DFT-PBEsol run on ZrTaIr2 [P4/mmm] finished: wavenumber of the lowest-lying optical phonon at the Brillouin zone centre (negative if imaginary) = 87.03 cm-1
DFT-PBEsol run on Ag2Al8Cu3 [Cmmm] finished: wavenumber of the lowest-lying optical phonon at the Brillouin zone centre (negative if imaginary) = 50.32 cm-1
SevenNet-0 (machine-learned potential) run on CoMnNi2Pt2 [P2/m] finished: wavenumber of the lowest-lying optical phonon at the Brillouin zone centre (negative if imaginary) = 58.86 cm-1
DFT-PBEsol run on Ge2LaPdZn [I-4m2] finished: wavenumber of the lowest-lying optical phonon at the Brillouin zone centre (negative if imaginary) = 39.31 cm-1
SevenNet-0 (machine-learned potential) run on CsCrTe2 [R-3m] finished: wavenumber of the lowest-lying optical phonon at the Brillouin zone centre (negative if imaginary) = 37.79 cm-1
MACE-MPA-0 (machine-learned potential) run on In2GaTe3 [C2/m] finished: wavenumber of the lowest-lying optical phonon at the Brillouin zone centre (negative if imaginary) = 35.60 cm-1
SevenNet-0 (machine-learned potential) run on Ni2RuSi4W2 [P3m1] (remark: doubtful: it relaxed to a cell whose proportions differ from the given one's by over 8%) finished: wavenumber of the lowest-lying optical phonon at the Brillouin zone centre (negative if imaginary) = -41.02 cm-1
DFT-PBEsol run on AuRhSn2 [P-3m1] finished: wavenumber of the lowest-lying optical phonon at the Brillouin zone centre (negative if imaginary) = 84.29 cm-1
DFT-PBEsol run on Nb4RhTi4 [I4/mmm] finished: wavenumber of the lowest-lying optical phonon at the Brillouin zone centre (negative if imaginary) = 80.15 cm-1
PET-OMAD-S (machine-learned potential) run on Zr4IrGa [I422] finished: wavenumber of the lowest-lying optical phonon at the Brillouin zone centre (negative if imaginary) = 73.29 cm-1
DFT-PBEsol run on Hf2PdSi2 [C2/m] finished: wavenumber of the lowest-lying optical phonon at the Brillouin zone centre (negative if imaginary) = 91.93 cm-1
DFT-PBEsol run on CoRuSc4 [I422] finished: wavenumber of the lowest-lying optical phonon at the Brillouin zone centre (negative if imaginary) = 76.73 cm-1
PET-OMat-S+D3(BJ) (machine-learned potential) run on ordered GaSe0.75S0.25 [Pmc2_1] finished: wavenumber of the lowest-lying optical phonon at the Brillouin zone centre (negative if imaginary) = 19.11 cm-1
DFT-PBEsol run on HfSb2ScTi2 [I4mm] finished: wavenumber of the lowest-lying optical phonon at the Brillouin zone centre (negative if imaginary) = 89.56 cm-1
PET-OMat-S (machine-learned potential) run on AgAuPdSn [F-43m] finished: wavenumber of the lowest-lying optical phonon at the Brillouin zone centre (negative if imaginary) = 83.29 cm-1
vdW-DF-cx run on Sr8N4O [F-43m] finished: wavenumber of the lowest-lying optical phonon at the Brillouin zone centre (negative if imaginary) = 81.40 cm-1
DFT-PBEsol run on PPdRu [F-43m] finished: wavenumber of the lowest-lying optical phonon at the Brillouin zone centre (negative if imaginary) = 241.3 cm-1
PET-OMat-S (machine-learned potential) run on NiCu8 [I4/mmm] finished: wavenumber of the lowest-lying optical phonon at the Brillouin zone centre (negative if imaginary) = 146.9 cm-1
SevenNet-0 (machine-learned potential) run on Hf2NiSi2 [C2/m] finished: wavenumber of the lowest-lying optical phonon at the Brillouin zone centre (negative if imaginary) = 66.94 cm-1
DFT-PBEsol run on HNa2PZn [P2_1/m] finished: wavenumber of the lowest-lying optical phonon at the Brillouin zone centre (negative if imaginary) = 88.87 cm-1
DFT-PBEsol run on Ge9C [Cm] finished: wavenumber of the lowest-lying optical phonon at the Brillouin zone centre (negative if imaginary) = 67.30 cm-1
MACE-MPA-0 (machine-learned potential) run on Cs4O4Pt [C2/m] finished: wavenumber of the lowest-lying optical phonon at the Brillouin zone centre (negative if imaginary) = 53.44 cm-1
SevenNet-l3i5 (machine-learned potential) run on Zr4PdAg [P4/mmm] finished: wavenumber of the lowest-lying optical phonon at the Brillouin zone centre (negative if imaginary) = 59.65 cm-1
MACE-MPA-0 (machine-learned potential) run on Co2RuTa [I4/mmm] finished: wavenumber of the lowest-lying optical phonon at the Brillouin zone centre (negative if imaginary) = 115.4 cm-1